DD-RSH-CAM gives the P vacancy (V_P) in CdSiAsP (space group I212121) (remark: further charges may be stable) a (+/3+) CTL above the VBM of 0.24 eV, a (+/3+) CTL below the CBM of 1.60 eV, a (0/+) CTL above the VBM of 0.62 eV, a (0/+) CTL below the CBM of 1.22 eV, a (-/0) CTL above the VBM of 0.84 eV and a (-/0) CTL below the CBM of 1.00 eV.

r2SCAN+rVV10 gives the (110) surface of stannite Cu2ZnSiTe4 (space group I-42m) (ending in ZnSiTe2 over Cu2Te2, from the bulk band edges) an EA of 4.46 eV.

r2SCAN+rVV10 with HSE06 band edges gives S-site F (F_S) in potassium lanthanum sulfide (KLaS2) (space group R-3m) (in the growth that favours it most) an E_form (EF at midgap) of -0.41 eV.

r2SCAN gives the neutral N vacancy (V_N) in Ca2InN (space group Cmcm) (N-rich) an energy of formation of 1.67 eV.